Calculated properties

We ran HSE on Ti12ZnSn3 (Im-3m) (remark: doubtful: it includes the strain energy of another functional's geometry) and found that its energy relative to the composition-weighted average of Ti3Sn and Ti3Zn in their Pm-3m forms is 7.880 meV per atom.
We ran HSE on intermetallic Ti12Zn3Sn (#229) (remark: doubtful: it includes the strain energy of another functional's geometry) and found that its energy relative to the composition-weighted average of Ti3Sn and Ti3Zn in their Pm-3m forms is -3.848 meV per atom.